DFT results

Bi1 Ge1 Sb3 Te7 (P3m1) by PET-OMAD-S (machine-learned potential) (remark: doubtful: it includes the strain energy of another functional's geometry) => E$_{form}$ -0.14 eV atom⁻¹